DFT results

* NaSr3TaO6 [R-3c, no. 167]: HSE06 calculated VBM–CBM gap 5.47 eV
* Ag3AsTe2S2 [C2, no. 5]: r2SCAN+rVV10 calculated VBM–CBM gap 0.62 eV
* CaNiVO(PO4)2 [Pnma, no. 62]: r2SCAN+U calculated VBM–CBM gap 1.85 eV
* Zn2Sn3O8 [C2/m, no. 12]: r2SCAN calculated VBM–CBM gap 1.98 eV